N₂O* → NO* + N* on Ru(0001) already carrying 9.8 × 10¹⁴ O adatoms/cm² (1.02 nm² cell) was studied in harmonic transition-state theory on r2SCAN+rVV10//rev-vdW-DF2 (remark: the same calculation in rev-vdW-DF2 missed its lab check on clean surfaces' barriers; the barrier may be too high, as the path starts above the reactants' lowest state), where its log10 of the forward rate constant in s⁻¹ at 200 °C equals 2.6, its log10 of the forward rate constant in s⁻¹ at 300 °C equals 4.2, its log10 of the forward rate constant in s⁻¹ at 400 °C equals 5.4, its log10 kb (s⁻¹ per site, unit coverages) at 300 °C equals -3.6 and its log10(sr) at 300 °C, with sr the reactive sticking coefficient without blocking by the layer equals -3.8.
A Ga atom (with a share of the trapped electrons; neighbours O at 1.92, 1.95 and 1.97 Å; H at 1.95 Å; nearest metal Ga at 2.48 Å; 1.46 Å from the defect) at an O vacancy holding one H (charge -1; as H on metal; the missing O was bonded to 3 Ga; nearest metals Ga at 1.5 Å, Ga at 1.8 Å, Ga at 2.2 Å, Ga at 3.3 Å and Ga at 3.4 Å) in amorphous form of Ga₂O₃ was studied in r2SCAN ΔSCF (remark: not checked against measurements; a learned potential made the glass; metals trap two of the electrons; without the cell's charged background, about 0.2 eV higher per unit of positive charge), where its Ga 2p binding energy relative to the average for gallium in the defect-free film equals -0.44 eV.
Within r2SCAN+rVV10, the band of the symmetric N-C stretch of CH3 bonded to N (one mode per cell) at the reacting site after the step N-H* + Mo(NtBu)2(NMe2)2 → N-Mo(NtBu)2(NMe2)* + HNMe2 on β-Si3N4(0001) with 6.0 NH2 and 6.0 NH per nm² (1.5 nm² cell) (remark: the product may have lower forms) is found to have a mean internuclear distance r of the bonds taking part in the stretch of 1.450 angstrom, a longitudinal Cartesian force constant between the bonded atoms of 20.0 eV/Å² and a weight of the assigned motion in the band of 73 %.
the abstraction reaction IrH(CO)₄ + Cl → Ir(CO)₄ + HCl in the gas phase was studied in r2SCAN-D4//ωB97X-D3(BJ) (remark: the same calculation in ωB97M-V missed its lab check on activation energies; strong spin-orbit coupling is left out), where its enthalpy barrier at 298 K with respect to the free reactants on the doublet potential energy surface equals -67.6 kJ/mol.